| Compound | System | Method | Remark | Log10 of the reaction probability per collision from the gas (300 °C, if the layer doesn't block it) |
|---|---|---|---|---|
| the reaction (CH3)3CNH2* → CH3C(CH2)(CH3)NH2* + H* on Ru(0001) precovered with 9.8 O per nm² | 1.02 nm² cell | harmonic transition-state theory on r²SCAN+rVV10//rev-vdW-DF2 | the same calculation in rev-vdW-DF2 missed its lab check on clean surfaces' barriers; any barrier to entering the layer is left out; may be too fast, as any rise to the separated fragments isn't counted | 0.0 |